Relaxed structures from a DFT study of RuO4 adsorbed on fluorinated bixbyite In2O3(111), with 3.4 bridging F per nm²

They can include metastable forms and reference structures, such as a clean host or a free molecule. Learned potentials proposed many of the starting structures, and made any amorphous part.

A slab (F12In48O70Ru), relaxed in r2SCAN+rVV10 with the first 43 atoms held:
131
Lattice="14.3236 0 0 -7.1618 12.4046 0 0 0 26" pbc="T T F"
F 4.151 0.143 5.001
F 12.12 3.526 5
F 5.206 8.733 5
F -0.077 6.39 5.285
F 1.662 9.144 5.285
F -1.592 9.274 5.285
O 3.451 6.006 5.653
O -3.689 6.41 5.653
O 0.231 12.391 5.653
O 8.844 3.03 5.839
O 5.36 3.228 5.839
O 7.274 6.145 5.839
O 10.521 0.148 5.889
O 2.026 3.216 5.889
O 8.93 9.039 5.889
In -1.907 5.341 6.19
In 3.485 8.084 6.189
In -1.586 11.382 6.19
In 3.672 1.929 6.34
In 7.034 1.99 6.258
In 10.812 2.217 6.339
In 9.079 5.097 6.258
In 5.365 5.315 6.258
In 6.994 8.256 6.339
In -0.003 8.269 6.433
In 1.715 5.209 6.535
In -3.512 8.311 6.535
In 1.789 11.287 6.535
In 0.351 2.24 6.654
In -5.401 10.977 6.654
In 5.042 11.591 6.654
O 1.878 0.639 6.799
O 12.827 1.309 6.797
O 6.772 10.455 6.797
O -0.246 4.362 7.107
O 3.502 10.012 7.106
O -3.265 10.432 7.107
O 5.278 0.785 7.202
O 11.001 4.179 7.202
O 5.2 7.438 7.201
O -1.668 7.31 7.318
O 1.661 7.307 7.317
O -0.001 10.191 7.318
O 7.312 2.252 8.325
O 5.447 4.949 8.329
O 8.72 5.213 8.328
O 10.551 1.845 8.531
O 3.48 2.341 8.535
O 7.442 8.219 8.537
O 1.938 4.875 8.707
O -3.913 8.288 8.705
O 1.971 11.641 8.71
O 0.294 2.021 8.832
O -5.564 11.136 8.833
O 5.256 11.646 8.836
In 2.06 0.867 9.149
In 12.536 1.354 9.148
In 5.417 1.289 9.207
In 10.493 4.054 9.208
In 5.561 7.066 9.211
In 6.877 10.184 9.151
In 0 4.141 9.309
In -3.583 10.331 9.31
In 3.57 10.334 9.322
In 7.16 4.136 9.366
In 8.755 1.206 9.459
In 3.826 4.214 9.466
In 1.791 6.919 9.476
In 8.898 6.985 9.464
In -2.059 7.398 9.472
In 0.268 10.495 9.472
O -0.29 6.254 9.791
O 1.896 9.02 9.798
O -1.611 9.533 9.782
O -1.929 3.399 9.923
O 5.18 9.04 9.944
O -3.263 12.371 9.929
O 6.877 0.06 10.118
O 10.844 5.936 10.127
O 3.766 6.416 10.143
O 5.599 3.043 10.378
O 8.885 3.33 10.378
O 6.998 6.035 10.376
O 1.665 0.964 11.291
O 12.651 0.963 11.285
O 7.168 10.482 11.297
O 9.129 0.845 11.457
O 0.252 3.925 11.503
O 3.328 4.057 11.467
O 9.028 7.479 11.466
O -3.888 10.213 11.514
O 3.623 10.646 11.545
O 1.506 6.959 11.831
O -1.862 7.631 11.828
O 0.36 10.239 11.779
In -0.341 6.029 11.977
In 2.073 9.09 11.99
In -1.765 9.695 11.971
In -1.708 3.063 12.089
In 5.383 9.425 12.105
In -3.661 12.345 12.098
In 0 0.008 12.154
In 7.333 0.013 12.316
In 3.498 6.002 12.336
In 10.652 6.348 12.321
In 10.842 0.188 12.441
In 1.888 2.903 12.437
In 8.749 9.296 12.447
In 8.963 2.957 12.457
In 5.244 3.144 12.46
In 7.285 6.275 12.454
O -2.016 5.058 12.748
O 3.821 8.105 12.739
O -1.777 11.628 12.751
O 7.061 2.11 12.875
O 8.968 5.052 12.874
O 5.475 5.215 12.863
O 3.668 1.831 13.008
O 10.895 2.262 13.003
O 6.926 8.3 13.005
F 0.055 1.884 13.322
F -5.557 11.411 13.32
F 5.513 11.56 13.318
F 2.109 4.707 13.626
F -4.134 8.141 13.641
F 1.959 11.945 13.646
O 1.908 8.931 14.3
O 4.696 9.362 14.828
O 3.658 6.721 14.888
Ru 3.348 8.376 15.077
O 2.982 8.55 16.709
